DFT results

Crystal & Symmetry & System & Method & Remark & Result \\
\hline
ZnInGaO₄ & No. 160 & Sc substitutional on In & DFT-HSE06 & - & only stable charge 0.00 e \\
amorphous In-Ga-Zn-O (In:Ga:Zn = 1:3:2) & - & O atom (bonded to 2 Ga and 1 Zn; 2.58 Å from the defect) at an O vacancy holding one H (charge -1; as H on metal; the missing O was bonded to 2 In, 1 Ga and 1 Zn; nearest metals Ga at 1.8 Å, In at 1.9 Å, Zn at 2.6 Å, In at 3.0 Å and Ga at 3.6 Å) & LAK on r²SCAN geometries & such values missed their lab check; a learned potential made the glass; it may ionize in a larger cell; metals trap two of the electrons, and in HSE06 such forms are almost never as stable as charge +1 & quadrupole coupling C_Q of ¹⁷O 4.22 MHz \\
clean Mo(110) surface & - & tricarbonyl(cycloheptatriene)molybdenum adsorbed on a full inhibitor layer of 3-hexyne (bound by hexyne → C6H9* + ½ H2; 3.3 per nm²), less one molecule per cell,, 1.54 nm² surface unit cell & transition-state theory on optB88-vdW//r²SCAN+rVV10 & not checked against measurements; with estimated vibrations & log10 of the rate constant of molecular desorption in s⁻¹ (150 °C) 11.0; log10 of the rate constant of molecular desorption in s⁻¹ (250 °C) 13.0 \\
α-cristobalite SiO₂(101) with 2.4 -OSi(CH3)3 nm⁻² and 2.4 OH nm⁻² & - & etch step (*O)Si(CH3)3 + HF(g) → *OH + SiF(CH3)3(g) (HF breaking the last Si-O back bond), surface unit cell of 1.63 nm² & rev-vdW-DF2//r²SCAN+rVV10 & r2SCAN+rVV10 missed its lab check on barriers & activation barrier (from the adsorbed state) 1.27 eV; transition-state energy (relative to the separated reactants) 0.73 eV; reverse barrier (from the adsorbed products) 1.71 eV \\
amorphous Ta2O5 & - & one N2 molecule, at one cell's lowest site, centred 3.24 Å from the nearest atom of the undisturbed glass, closest contact N to O 2.96 Å & r²SCAN+rVV10 & not checked against measurements; a learned potential made the glass & solution energy (from the free gas, negative if bound) -0.37 eV; zero-point correction to the solution energy 0.03 eV \\
CH₃ on Al-terminated Al₃Ti(110) & - & - & RPBE//rev-vdW-DF2 & the same calculation in rev-vdW-DF2 missed its lab check & adsorption energy (negative if bound) -1.61 eV; formation energy (against CH4(g) and H2(g)) 0.76 eV \\
one Ga atom on free-standing pristine monolayer 1H-MoTe2 & - & - & RPBE on r²SCAN+rVV10 geometries & not checked against measurements & barrier to pass through the sheet from where it lands 2.27 eV \\
the gas-phase reaction GeI4 + H2O → GeI3(OH) + HI & - & - & CCSD(T)//PBE0-D3(BJ) & not checked against measurements & reaction enthalpy at 298 K 47.9 kJ/mol \\
gaseous Mo(OH)4 & - & name: tetrahydroxomolybdenum & ωB97M-V//ωB97X-D3(BJ) & not checked against measurements & vertical ionization energy 8.06 eV; adiabatic ionization energy 7.13 eV \\
gaseous Rh(acac)3⁻ & - & doublet, anion of: tris(acetylacetonato)rhodium & ωB97X-D3(BJ) & - & Hirshfeld charge on the Rh atom 0.48 e; least positive Hirshfeld charge on one acetylacetonato ligand -0.53 e; most positive Hirshfeld charge on one acetylacetonato ligand -0.41 e; Hirshfeld spin population on the Rh atom 0.84; lowest Hirshfeld spin population on one acetylacetonato ligand 0.01; highest Hirshfeld spin population on one acetylacetonato ligand 0.07 \\
Ta_4 on unpassivated Si(100) p(2×2) (buckled-dimer reconstruction) & - & lowest-energy geometry found, no chemical reaction with the support & DFT-PBEsol & the same calculation in r2SCAN+rVV10 missed its lab check; an atom lies within the surface; rests on an intact structure that is metastable against reacting with the surface; the flat form isn't level & energy to split into adsorbed clusters of 2 and 2 atoms 2.85 eV \\
Cu & No. 225 & under equibiaxial tensile strain in the (110) plane, relaxed along the normal & DFT-r2SCAN & past the first instability in r2SCAN & strain energy (at 20% biaxial strain) 517.2 meV/atom; strain energy (at 22% biaxial strain) 596.4 meV/atom; strain energy (at 24% biaxial strain) 676.4 meV/atom; strain energy (at 26% biaxial strain) 756.5 meV/atom \\